Calculated properties

Calculations on O₈Ti₃V (Cm) with PBE yield a smallest first-neighbour distance of vanadium of 1.666 Å and a longest center-to-vertex distance in the V coordination polyhedron of 1.666 Å.
Calculations on Co₂Li₃O₆V (C2/m) with PBEsol yield a smallest first-neighbour distance of vanadium of 1.971 Å and a longest center-to-vertex distance in the V coordination polyhedron of 1.979 Å.
With r2SCAN, we obtain for MoO₈TaV (Cm) a smallest first-neighbour distance of vanadium of 1.589 Å and a longest center-to-vertex distance in the V coordination polyhedron of 1.712 Å.
Calculations on MoSi₆TaV (P2) with PBE yield a smallest first-neighbour distance of vanadium of 2.518 Å and a longest center-to-vertex distance in the V coordination polyhedron of 2.781 Å.
Calculations on NbO₁₀TaV₂ (Pm) with r2SCAN (remark: doubtful: two programs disagree under PBEsol) yield a smallest first-neighbour distance of vanadium of 1.585 Å.